DFT results

- clean copper (111) surface, reaction [C4H9S]* + Ru(EtCp)2 → EtCp* + [C4H9S]Ru(EtCp) (Ru(EtCp)2 = bis(ethylcyclopentadienyl)ruthenium) at a full inhibitor layer of butanethiol (bound by BuSH → C4H9S* + ½ H2; 6.1 per nm²), surface cell area 1.48 nm², p = 10 Pa: transition-state theory on optB88-vdW//r²SCAN+rVV10 (remark: not checked against measurements; a surface atom is drawn up, over an unknown barrier; an inhibitor lifts off the surface, over an unknown barrier; from a constrained structure, not a true saddle; includes a rearrangement of the surface; the final products' energy is unknown; the top may be a constrained point on the way into the layer; with estimated vibrations) log10 of the net rate per site in s⁻¹, ignoring competing reactions (150 °C) -35.7, log10 of the net rate per site in s⁻¹, ignoring competing reactions (250 °C) -29.0, log10 of the net rate per site in s⁻¹, ignoring competing reactions (350 °C) -24.4
- gas-phase dissociative ionization e⁻ + Zr(NMe2)3 → Zr(NMe2)2⁺ + NMe2 + 2 e⁻: B2GP-PLYP-D3(BJ)//ωB97X-D3(BJ) (remark: not checked against measurements) thermochemical threshold energy at 0 K 9.34 eV
- non-crystalline In-Zn oxide of metal composition In:Zn = 1:2, Zn atom (bonded to 5 O at 2.00 to 2.12 Å), quenched, defect-free, sample ID 2: r²SCAN (remark: such values missed their lab check; a learned potential made the glass) quadrupole coupling C_Q of ⁶⁷Zn -7.3 MHz, field-gradient asymmetry η 0.86
- initially bare TiN(100), after replacing 2.8 N per nm² by 3 Cl each, 0.71 nm² cell: r²SCAN+rVV10 (remark: a rebuilt layer, which a real surface needn't reach) work function 4.64 eV, change in work function from the unmodified surface 1.84 eV
- amorphous Al2O3 with 7.2 OH per nm², reaction O-H* + MoCl5 → O-MoCl4* + HCl at a full inhibitor layer of pivalic acid (bound by tBuCOOH + OH* → C5H9O2* + H2O; 3.6 per nm²), less one molecule per cell,, 1.11 nm² cell, gas at 10 Pa: transition-state theory on rev-vdW-DF2//r²SCAN+rVV10 (remark: not checked against measurements; from a constrained structure, not a true saddle; one patch of a glass that a learned potential made; the slab has a lower form; the true top may be higher; with estimated vibrations) log10 of the net rate per site in s⁻¹, ignoring competing reactions (250 °C) -7.0, log10 of the net rate per site in s⁻¹, ignoring competing reactions (400 °C) -6.0, log10 of the net rate per site in s⁻¹, ignoring competing reactions (550 °C) -5.3
- hydroxylated m-HfO2(001) at a bridging OH coverage of 7.6 nm⁻², Hf atom (in Cl3Hf; bonded to 3 Cl, and to 3 O of the surface) of the adsorbed product of the step O-H* + HfCl4 → O-HfCl3* + HCl, θ = 0.95 nm⁻²: r²SCAN+rVV10 (remark: the product may have lower forms) shortest bond length Hf-Cl 2.38 Å, longest bond length Hf-Cl 2.42 Å, shortest bond length Hf-O (to the surface) 2.09 Å, longest bond length Hf-O (to the surface) 2.14 Å, height above the adsorbate-free surface's top heavy atom 1.1 Å
- polar Pca2_1 Hf0.5Zr0.5O2(111) slab between the (0001) faces of two ruthenium electrodes shorted together, 6 cation planes thick, ordered alloy, hcp Ru strained to fit the film, abrupt single-domain model, polarization counted from cubic fluorite, with 1/2 O removed and 1/2 N added for each outermost cation at its top interface, polarized away from the top interface: LDA on r²SCAN+rVV10 geometries (remark: not checked against measurements; includes any change in the interface's reconstruction) energy change from the stoichiometric interface (relative to O2 and N2 at 0 K, uncorrected) 2.19 eV per O replaced
- gaseous Al(CF3), name: (trifluoromethyl)aluminium: ωB97M-V//ωB97X-D3(BJ) vertical ionization energy 9.00 eV, adiabatic ionization energy 8.62 eV
- w-AlN with 25% In on the cation sublattice, ordered as complete columns parallel to c, homogeneous ferroelectric switching via the layered hexagonal (h-BN-like) state, Al36In12N48 supercell, zero external stress: r²SCAN+rVV10 (remark: not checked against measurements) switching barrier 359.2 meV per formula unit, energy of the reversed state relative to the start, with the dopants left in place -0.1 meV per formula unit, spontaneous polarization (half the charge switched along c) 127.2 μC/cm²
- 4H-carborundum, pair made of O on the C site and O on the C site, lowest-energy structure taken separately for each charge: HSE06 (remark: not checked against measurements) transition level above the valence band top at a hydrostatic volume change of -1.5% (+2/0) 2.374 eV, transition level above the valence band top at a hydrostatic volume change of +1.5% (+2/0) 2.337 eV, transition level above the valence band top at -2% biaxial strain in the (001) plane (+2/0) 2.262 eV, transition level above the valence band top at +2% biaxial strain in the (001) plane (+2/0) 2.275 eV, transition level above the valence band top at -1% strain under uniaxial stress along [100] in the most favourable orientation (+2/0) 2.303 eV, transition level above the valence band top at +1% strain under uniaxial stress along [100] in the most favourable orientation (+2/0) 2.344 eV
- amorphous Ta2O5 with 4.7 OH per nm², reaction O-H* + HfCp2Me2 → O-Hf(C5H5)Me2* + CpH (HfCp2Me2 = bis(cyclopentadienyl)dimethylhafnium), 1.27 nm² cell: r²SCAN+rVV10 (remark: one patch of a glass that a learned potential made; the slab has a lower form) length of the new Hf-O bond in the product 1.97 Å
- zinc-blende Ge0.5Si0.5, Ca on the Si site, ordered structure, charge state -2, off-center Ca, free-carrier scattering neglected, defect concentration 1 × 10²⁰ cm⁻³: r²SCAN + T-matrix and Boltzmann transport (remark: this method missed its lab check on dopants that give free carriers; the real, disordered material conducts heat much less well) lattice thermal conductivity at 300 K (with only the defect's mass change) 123 W/(m K), lattice thermal conductivity at 300 K (with only the defect's force-constant change) 32.8 W/(m K)
- α-quartz SiO2 (P3221), B on Si's site next to N on O's site, charge +1, spin 1/2, about C1 symmetry, nucleus: O with 1 N at 1.33 Å and 1 Si at 1.75 Å, 1.33 Å from the atom with the most spin: HSE06 net p spin on the atom (in its PAW sphere) 0.215 electrons
- CoSi2(111) (bare, Si-Co-Si termination), surface Si atom (bonded to 3 Co and 3 Si, and to F of the adsorbate; 0.6 Å above the adsorbate-free surface's top heavy atom) beside reacted MoF6 (split into F4Mo (on Co and Si) and 2 × F (on Si)), θ = 0.91 nm⁻²: r²SCAN ΔSCF on r²SCAN+rVV10 geometries (remark: its lab check passed, but had no case like this; other products may be lower) core-level Si 2p3/2 binding energy (from the Fermi level, calibrated to one measured line) 100.47 eV, core-level Si 2p3/2 binding-energy shift (relative to the substrate's own line) 1.09 eV, initial-state part of the Si 2p3/2 shift (relative to the substrate's own line) 0.75 eV, final-state (screening) part of the Si 2p3/2 shift (relative to the substrate's own line) 0.34 eV
- low-density non-crystalline InGaZnO4 (mass density 4.75 g/cm³), Ga atom (bonded to 4 O at 1.81 to 1.88 Å), quenched, defect-free, sample ID 5: LAK on r²SCAN geometries (remark: such values missed their lab check; a learned potential made the glass) quadrupole coupling C_Q of ⁷¹Ga 16.8 MHz
- Ti2N (P42/mnm), Au on Ti's site: RPBE on r²SCAN geometries (remark: not checked against measurements) solution energy (against bulk Au and bulk Ti) 3.78 eV
- Lu2Cu2In (P4/mbm), r2SCAN structure: LAK ballistic conductance per area (across the (001) plane) 0.752 ×10¹⁵ S/m², ballistic conductance per area (across the (100) plane) 0.447 ×10¹⁵ S/m², ballistic conductance per area (across the (110) plane) 0.426 ×10¹⁵ S/m², ballistic conductance per area (across the (101) plane) 0.750 ×10¹⁵ S/m², ballistic conductance per area (across the (111) plane) 0.729 ×10¹⁵ S/m²
- a-InGaZnO (In:Ga:Zn = 5:1:6), 6 Ga atoms, quenched, defect-free, sample ID 2: r²SCAN (remark: not checked against measurements; a learned potential made the glass) mean initial-state Ga 1s binding-energy shift (of the 5 bonded to 4 O, relative to the mean of all) -0.02 eV
- gas-phase ion-pair formation e⁻ + MoOCl(NMe2) → MoCl(NMe2)⁺ + O⁻ + e⁻: CCSD(T)//ωB97X-D3(BJ) (remark: not checked against measurements; some of this molecule's thresholds have a large triples correction; a ground state's spin is unsure) thermochemical threshold energy at 0 K 12.11 eV
- Al7BN8 (Cm), Hf on B's site, an ordered alloy: r²SCAN with HSE06 band edges + a polaron self-interaction correction (remark: such peaks were too low in GaN; this method missed its lab check on levels) emission peak if radiative (hole capture at charge 0) 3.41 eV
- MoP (P-6m2), free-standing 3.08 nm thick (10-10) film, 22 atomic layers, unlike faces with the top one P-terminated: RPBE on rescaled r²SCAN geometries (remark: not checked against measurements) excess energy over the bulk crystal (0 K) 0.114 eV/atom, excess energy per nominal surface area (0 K) 1.93 J/m²
- diamond cubic Si (Fd-3m), Au on Si's site next to Sb on Si's site, net spin 1 μB at charge +1 and 2 μB at charge 0: HSE06 (remark: the spin is unsure; from an extrapolated curve; such barriers missed their lab check, and real ones can be far lower) classical capture barrier from the configuration-coordinate curves (hole capture at charge 0) 0.09 eV
- β-Si3N4(0001) (6.0 NH2/nm², 6.0 NH/nm²), O atom (in a molecule with no bond to the surface; bonded to C; accepting an H bond from N) of intact adsorbed HCOOH, θ = 0.67 nm⁻²: r²SCAN ΔSCF on r²SCAN+rVV10 geometries (remark: not checked against measurements) core-level O 1s binding-energy shift (relative to O bonded to C in gaseous HCOOH) -2.59 eV, initial-state part of the O 1s shift (relative to O bonded to C in gaseous HCOOH) -1.20 eV, final-state (screening) part of the O 1s shift (relative to O bonded to C in gaseous HCOOH) -1.39 eV
- gas-phase dissociation SiMe3(SH) → SiMe3 + SH: CCSD(T)//ωB97X-D3(BJ) (remark: not checked against measurements) bond dissociation energy at 0 K 4.04 eV